{"compound": "Mo2RhNi", "space_group": "P4/mmm", "method": "DFT (PBEsol)", "B_0 [GPa]": 279}
{"compound": "Ba2Ca2Zn2BiAs3", "space_group": "Cm", "method": "MACE-MPA-0+D3(BJ) (machine-learned potential)", "B_0 [GPa]": 44}